DFT results

formula	symmetry	method	result
Sr3Ca2Cu	Immm	DFT-r2SCAN	electrons per atom (filled shells, Cu 3d) 9.9; band centre from the Fermi level (filled shells, Cu 3d) -3.15 eV
monoclinic Tl3NpTi2Te6	C2/m	r2SCAN+rVV10	electrons per atom (filled shells, Ti 3d) 2.7; band centre from the Fermi level (filled shells, Ti 3d) -2.07 eV; electrons per atom (filled shells, Te 5s) 1.7; band centre from the Fermi level (filled shells, Te 5s) -11.49 eV; electrons per atom (filled shells, Te 5p) 4.5; band centre from the Fermi level (filled shells, Te 5p) -3.01 eV
tetragonal Nb2MnCo9	P4/mmm	DFT-r2SCAN	electrons per atom (filled shells, Nb 4d) 4.4; band centre from the Fermi level (filled shells, Nb 4d) -3.36 eV; electrons per atom (filled shells, Mn 3d) 5.8; band centre from the Fermi level (filled shells, Mn 3d) -2.27 eV; electrons per atom (filled shells, Co 3d) 7.8; band centre from the Fermi level (filled shells, Co 3d) -2.33 eV
monoclinic C7H19IN2	P21	r2SCAN+rVV10	electrons per atom (filled shells, C 2p) 3.1; band centre from the valence band top (filled shells, C 2p) -4.78 eV; electrons per atom (filled shells, H 1s) 0.7; band centre from the valence band top (filled shells, H 1s) -5.43 eV; electrons per atom (filled shells, N 2p) 4.0; band centre from the valence band top (filled shells, N 2p) -6.01 eV
NaUO2(BO3)	Pbcm	DFT-r2SCAN	electrons per atom (filled shells, O 2p) 4.6; band centre from the valence band top (filled shells, O 2p) -2.52 eV
tetragonal ScNi2RhB	P4/mmm	DFT-r2SCAN	electrons per atom (filled shells, Sc 3d) 1.7; band centre from the Fermi level (filled shells, Sc 3d) -3.11 eV; electrons per atom (filled shells, Ni 3d) 8.8; band centre from the Fermi level (filled shells, Ni 3d) -2.46 eV; electrons per atom (filled shells, Rh 4d) 8.3; band centre from the Fermi level (filled shells, Rh 4d) -3.62 eV
orthorhombic La4GaAl3	Pmm2	DFT-r2SCAN	electrons per atom (filled shells, La 5d) 2.1; band centre from the Fermi level (filled shells, La 5d) -1.25 eV; electrons per atom (filled shells, La 4f) 0.1; band centre from the Fermi level (filled shells, La 4f) -0.87 eV; electrons per atom (filled shells, Ga 4s) 1.1; band centre from the Fermi level (filled shells, Ga 4s) -5.97 eV
orthorhombic Hf2RuIr	Cmcm	DFT-r2SCAN	electrons per atom (filled shells, Hf 5d) 2.9; band centre from the Fermi level (filled shells, Hf 5d) -2.84 eV; electrons per atom (filled shells, Ru 4d) 7.4; band centre from the Fermi level (filled shells, Ru 4d) -2.37 eV; electrons per atom (filled shells, Ir 5d) 8.0; band centre from the Fermi level (filled shells, Ir 5d) -3.22 eV
trigonal Ba6AgP2	P-31m	r2SCAN+rVV10	electrons per atom (filled shells, Ba 5p) 6.0; band centre from the Fermi level (filled shells, Ba 5p) -14.29 eV; electrons per atom (filled shells, Ag 4d) 9.9; band centre from the Fermi level (filled shells, Ag 4d) -4.76 eV; electrons per atom (filled shells, P 3p) 5.0; band centre from the Fermi level (filled shells, P 3p) -1.93 eV
monoclinic BaSi2O5	-	DFT-r2SCAN	electrons per atom (filled shells, Ba 5p) 5.9; band centre from the valence band top (filled shells, Ba 5p) -9.88 eV; electrons per atom (filled shells, Si 3p) 0.9; band centre from the valence band top (filled shells, Si 3p) -4.45 eV; electrons per atom (filled shells, O 2p) 5.2; band centre from the valence band top (filled shells, O 2p) -2.45 eV
monoclinic CoPtGe2	P21/m	DFT-r2SCAN	electrons per atom (filled shells, Co 3d) 8.0; band centre from the Fermi level (filled shells, Co 3d) -1.76 eV; electrons per atom (filled shells, Pt 5d) 8.9; band centre from the Fermi level (filled shells, Pt 5d) -4.19 eV; electrons per atom (filled shells, Ge 4s) 1.5; band centre from the Fermi level (filled shells, Ge 4s) -9.18 eV
tetragonal Sc2HfAlN	P4/mmm	DFT-r2SCAN	electrons per atom (filled shells, N 2p) 4.2; band centre from the Fermi level (filled shells, N 2p) -5.00 eV